DFT results

r2SCAN+rVV10 predicts that RbLaTe4 (space group P4/nbm) has a number of 4p electrons per rubidium atom in filled states of 6.0, a VBM-referenced center of mass of the occupied Rb 4p partial DOS of -11.53 eV, a number of 5d electrons per lanthanum atom in filled states of 1.9, a number of 4f electrons per lanthanum atom in filled states of 0.2, a VBM-referenced center of mass of the occupied La 4f partial DOS of -1.60 eV and a number of 5s electrons per tellurium atom in filled states of 1.8.
r2SCAN meta-GGA gives tetragonal ordered Ta2.5Nb0.5Mn2 (space group P4/mmm) an absorption cross section per unit volume of a small sphere in water from 400 to 700 nm of 8.3 μm²/μm³ and an absorption cross section per unit volume of a small sphere in water from 700 to 1350 nm of 3.6 μm²/μm³.
r2SCAN meta-GGA gives monoclinic FrMn5Se8 (space group C2/m) a DOS(E_F) of 0.50 per eV per atom.
r2SCAN meta-GGA predicts that tetragonal CoPdZn2 (space group P4/mmm) has an average Co Bader charge of -0.04 e, an average Pd Bader charge of -0.48 e and an average Zn Bader charge of 0.26 e.
r2SCAN meta-GGA gives Ca2NiCuSn4 (space group Amm2) a perceptual lightness L* of 74, an a* value of 1, a CIELAB yellow-blue coordinate b* of -1 and a C* of 1.
HSE06 hybrid DFT predicts that monoclinic AlCa2MoO5 (space group Cc) has a max abs(m) in Mo atomic spheres of 1.57 Bohr magnetons.
r2SCAN meta-GGA predicts that orthorhombic MnSn2Ti8 (space group Immm) has an average Ti Bader charge of 0.73 e, an average Mn Bader charge of -2.12 e and an average Sn Bader charge of -1.87 e.
r2SCAN meta-GGA gives monoclinic C3Cr2S3V4 (space group C2/c) a Cr–C nearest-neighbor distance of 2.08 Å, a V–C nearest-neighbor distance of 2.08 Å and a Cr–S nearest-neighbor distance of 2.44 Å.